Computed values

When the reaction [C6H5N]H* + ZrCp(NMe2)3 → [C6H5N]Zr(C5H5)(NMe2)2* + HNMe2 (ZrCp(NMe2)3 = (cyclopentadienyl)tris(dimethylamido)zirconium) at a full inhibitor layer of aniline (bound by aniline + OH* → C6H6N* + H2O; 4.2 per nm²) on a-HfO2 with an OH site density of 6.7 sites/nm² (1.19 nm² periodic slab, gas held at 10 Pa) is calculated with transition-state theory on r²SCAN+rVV10 (remark: not checked against measurements; from a constrained structure, not a true saddle; one patch of a glass that a learned potential made; the final products' energy is unknown; with estimated vibrations), the log10 of the net rate per site in s⁻¹, ignoring competing reactions (150 °C) is -38.4, the log10 of the net rate per site in s⁻¹, ignoring competing reactions (250 °C) is -32.1 and the log10 of the net rate per site in s⁻¹, ignoring competing reactions (350 °C) is -27.8.
We ran transition-state theory on rev-vdW-DF2//r²SCAN+rVV10 on the reaction Ru(tmm)(CO)3 → Ru(tmm)(CO)2* + CO* (Ru(tmm)(CO)3 = tricarbonyl(trimethylenemethane)ruthenium) at a full inhibitor layer of isopropanol (bound by iPrOH → C3H7O* + ½ H2; 5.0 per nm²), less one molecule per cell, on clean (100)-oriented TiN surface (1.78 nm² periodic slab, gas held at 10 Pa) (remark: not checked against measurements; from a constrained structure, not a true saddle; its electronic state is in doubt; the product can fall back, so it assumes a further step that takes 1 s; the top may be a constrained point on the way into the layer; with estimated vibrations) and found that its log10 of the net rate per site in s⁻¹, ignoring competing reactions (150 °C) is -21.5, its log10 of the net rate per site in s⁻¹, ignoring competing reactions (250 °C) is -20.0 and its log10 of the net rate per site in s⁻¹, ignoring competing reactions (350 °C) is -19.0.